Simulation summary

We ran PBEsol on substitutional Cd on the Hg site (site 2 of 5) in Hg5ZnS6 (P3m1, trigonal) (site fraction 1/20) and found that its substitutional energy is -0.87 eV.